optPBE-vdW run on CuGaIrPd (F-43m), pressure: 2.5 GPa finished: calculated energy gap = 0.00 eV
PBEsol run on AlCdInSe3Te (P1), uniaxial strain ∥ [100]: +2.4% finished: calculated energy gap = 1.17 eV
SOGGA run on AgGeSn (F-43m) finished: calculated energy gap = 0.00 eV
HSE06 run on ordered Zr0.5Ti0.5Si (Pmn21) finished: calculated energy gap = 0.00 eV
HISS run on ordered Cd0.2Zn0.8Te (R3m) finished: calculated energy gap = 2.26 eV
HSE06 run on Mo3ZrSe8 (P-3m1), on the lattice of Hf3ZrSe8 finished: calculated energy gap = 0.00 eV
r2SCAN run on NaPt2Te3 (R-3m) finished: calculated energy gap = 0.45 eV
HSE06 run on CdPbSn2Te4 (P2/m) finished: calculated energy gap = 0.00 eV